First-principles data

transition-state theory on optB88-vdW//r2SCAN+rVV10 predicts that HfCl4 adsorbed on a full inhibitor layer of 1,2,4-triazole (bound by triazole + OH* → C2H2N3* + H2O; 4.2 per nm²) on amorphous HfO<sub>2</sub> film surface with an areal OH density of 6.7/nm² (lateral cell area: 1.19 nm²) (remark: not checked against measurements; one patch of a glass that a learned potential made; with estimated vibrations) has an Arrhenius desorption activation energy of the intact molecule at 250 °C of 1.43 eV, a log10 of the first-order rate constant for molecular desorption in s⁻¹ at 150 °C of 1.2, a log10 of the first-order rate constant for molecular desorption in s⁻¹ at 250 °C of 4.4 and a log10 of the first-order rate constant for molecular desorption in s⁻¹ at 350 °C of 6.6.